DFT results

| Crystal | System | Method | Remark | Result |
|---|---|---|---|---|
| bare Ir(111) | C atom (bonded to H and 2 C, and to Ir of the surface) of intact adsorbed (1,5-cyclooctadiene)(ethylcyclopentadienyl)iridium, coverage 0.63 per nm² | PBEsol ΔSCF on r2SCAN+rVV10 geometries | its lab check passed, but had no case like this; partly dissociated, with a bond stretched by over 18% | EB(C 1s) (EF = 0, calibrated to one experimental line) 283.80 eV |
| amorphous Ta2O5 surface with OH at an areal density of 4.7 nm⁻² | C atom (in C7H12NOZr; bonded to H, 2 C and Zr; one of 5 alike) of the adsorbed product of the step O-Zr(C5H5)(NMe2)2* + H2O → O-Zr(C5H5)(NMe2)(OH)* + HNMe2 (earlier: ZrCp(NMe2)3 binds at O-H and loses NMe2 as HNMe2), surface coverage 0.79 nm⁻² | HSE06 ΔSCF on r2SCAN+rVV10 geometries | its lab check passed, but had no case like this; one small patch, and a learned potential made the glass; the surface is metastable, as it has a lower form; the product may have lower forms | EB(C 1s) (adsorbate-free surface E_vac = 0, calibrated to one experimental line) 289.88 eV |
| amorphous HfO2 bearing 6.7 fluorine atoms per square nanometer | C atom (bonded to 3 H and Al; C-Al 1.97 Å) of intact adsorbed AlMe2Cl, surface coverage 0.84 nm⁻² | r2SCAN ΔSCF on r2SCAN+rVV10 geometries | its lab check passed, but had no case like this; one small patch, and a learned potential made the glass; the surface is metastable, as it has a lower form | EB(C 1s) (adsorbate-free surface E_vac = 0, calibrated to one experimental line) 288.73 eV |
| silanol-terminated SiO2 (α-cristobalite, (101) face) with 4.9 single ≡Si–OH sites per nm² | C atom (in C4H10AlO3; bonded to 3 H and C) of the adsorbed product of the step O-AlEt2* + O3 → O-AlEt(CH2CH2-OOOH)* (earlier: AlEt3 monomer binds at O-H and loses Et as C2H6), surface coverage 0.61 nm⁻² | r2SCAN ΔSCF on r2SCAN+rVV10 geometries | its lab check passed, but had no case like this; the product may have lower forms | EB(C 1s) (adsorbate-free surface E_vac = 0, calibrated to one experimental line) 290.04 eV |
| bare W(110) | C atom (bonded to H, 2 C and Mo; C-C 1.39 to 1.42 Å, C-Mo 2.42 Å; one of 5 alike) of intact adsorbed Mo(C6H6)2, coverage 0.88 per nm² | PBEsol ΔSCF on r2SCAN+rVV10 geometries | its lab check passed, but had no case like this; partly dissociated, with a bond stretched by over 18%; a charge-transfer final state, so the main line may lie higher | EB(C 1s) (EF = 0, calibrated to one experimental line) 285.08 eV |
| β-Si3N4(0001) surface with 6.0 F and 6.0 NH per nm² | C atom (in C11H13Hf; bonded to 3 H and Hf) of reacted HfCp2Me2 (split into C11H13FHf (with F from the slab, with no bond to the surface) and CH3 (on Si)), surface coverage 0.67 nm⁻² | HSE06 ΔSCF on r2SCAN+rVV10 geometries | its lab check passed, but had no case like this; other products may be lower | EB(C 1s) (adsorbate-free surface E_vac = 0, calibrated to one experimental line) 288.43 eV |
| bare Cu2O(111) | C atom (bonded to 2 O and C) of intact adsorbed acetic acid, coverage 0.81 per nm² | r2SCAN ΔSCF on r2SCAN+rVV10 geometries | its lab check passed, but had no case like this; another termination may be more stable; the surface is metastable, as it has a lower form; includes a rearrangement of the slab; less sure, as electrons probably drifted into a level that the hole pulls down | EB(C 1s) (adsorbate-free surface E_vac = 0, calibrated to one experimental line) 293.40 eV |
| Ru(0001), with a quarter layer of O in hcp hollows (2×2) | C atom (bonded to 3 H and Si; one of 3 alike) of intact adsorbed SiMe3(OH), coverage 0.99 per nm² | PBEsol ΔSCF on r2SCAN+rVV10 geometries | its lab check passed, but had no case like this; the hole is probably overscreened in this small cell | EB(C 1s) (EF = 0, calibrated to one experimental line) 283.99 eV |
| amorphous InGaZnO4 surface with OH at an areal density of 6.9 nm⁻² | C atom (in C2H7O3Sn; bonded to 3 H and O; one of 2 alike) of the adsorbed product of the step O-Sn(OMe)3* + H2O → O-Sn(OH)(OMe)2* + MeOH (earlier: Sn(OMe)4 monomer binds at O-H and loses OMe as MeOH), surface coverage 0.86 nm⁻² | PBEsol ΔSCF on r2SCAN+rVV10 geometries | its lab check passed, but had no case like this; one small patch, and a learned potential made the glass; the surface is metastable, as it has a lower form; the product may have lower forms | EB(C 1s) (adsorbate-free surface E_vac = 0, calibrated to one experimental line) 290.82 eV |
| bare silicon (111) in the adatom and rest-atom (2×2) reconstruction | C atom (bonded to 2 O and C, and to Si of the surface) of intact adsorbed acetic acid, surface coverage 0.65 nm⁻² | r2SCAN ΔSCF on r2SCAN+rVV10 geometries | the real surface's full reconstruction is left out; at best metastable, as a reacted form is lower; a bond of the surface opens | EB(C 1s) (adsorbate-free surface E_vac = 0, calibrated to one experimental line) 291.95 eV |
| bare Ta(110) | C atom (bonded to 3 F and C; one of 2 alike) of intact adsorbed hexafluoroacetylacetone (enol), coverage 0.81 per nm² | RPBE ΔSCF on r2SCAN+rVV10 geometries | its lab check passed, but had no case like this | EB(C 1s) (EF = 0, calibrated to one experimental line) 291.37 eV |
| bare TiO2 anatase (101) surface | C atom (in C9H21O3Ti; bonded to H, O and 2 C; C-O 1.45 Å, C-C 1.51 to 1.52 Å; one of 2 alike) of the adsorbed product of the step Ti(OiPr)4 → Ti(OiPr)3* + OiPr*, surface coverage 0.86 nm⁻² | HSE06 ΔSCF on r2SCAN+rVV10 geometries | its lab check passed, but had no case like this; the product may have lower forms | EB(C 1s) (adsorbate-free surface E_vac = 0, calibrated to one experimental line) 292.05 eV |